Calculations on the recoil ejection of O from the surface of reconstructed amorphous HfO<sub>2</sub> with F (single recoil event of 13.32 eV, O knocked outward at 0° to the surface normal, starting 2.49 Å below the highest atom, 2 O-Hf bonds to the substrate, 1.19 nm² supercell at 0 K) with r2SCAN molecular dynamics (remark: a learned potential made the glass) yield a potential energy gained by the system at time 4.33 fs of 1.49 eV, a potential energy gained by the system at time 9.06 fs of 3.97 eV, a potential energy gained by the system at time 13.57 fs of 6.36 eV, a potential energy gained by the system at time 20.06 fs of 8.33 eV, a potential energy gained by the system at time 27.84 fs of 9.36 eV and a potential energy gained by the system at time 35.35 fs of 9.82 eV.